Within RPBE//rev-vdW-DF2, the surface reaction Ir(CH2CHCH2)3_ads → Ir(CH2CHCH2)2(CH2CHCH)_ads + H_ads on Ir(211) with 7.7 × 10¹⁴ cm⁻² of preadsorbed NH (1.82 nm² cell) (remark: the layer rearranges into a higher form than its reference, and a lower one may exist) is found to have an energy of the activated complex relative to the reactant in the gas phase of 2.14 eV and a ΔΔE_TS (covered − clean, each vs. gas phase) of 4.83 eV.

the reaction Ru(CH2CHCHCH2)(PhEt)* → Ru(CH2CHCHCH2)* + PhEt* on Ru(0001) precovered with 7.5 O per nm² (1.59 nm² cell, PhEt: ethylbenzene) was studied in optB88-vdW//rev-vdW-DF2 (remark: the same calculation in rev-vdW-DF2 missed its lab check on clean surfaces' barriers; the saddle is mainly another motion than the bond's breaking), where its energy of the activated complex relative to the reactant in the gas phase equals -2.34 eV and its ΔΔE_TS (covered − clean, each vs. gas phase) equals 0.80 eV.